formula	system	theory	remark	result
*CH3CH2C(O)CHCHCCH → *CH3CHC(O)CHCHCCH + *H over Mo(110)	-	rev-vdW-DF2	this method missed its lab check	activation barrier from the adsorbed reactant 0.45 eV; energy of the transition state relative to the gas-phase reactant -5.76 eV
the reaction Ru(PhEt)(chd)* → Ru(PhEt)* + chd* on Ru(0001)	PhEt: ethylbenzene, chd: 1,3-cyclohexadiene	RPBE//rev-vdW-DF2	the path may rise further; only an estimate, as no saddle converged; the reactant is unbound in this method, so this means little	activation barrier from the adsorbed reactant 1.70 eV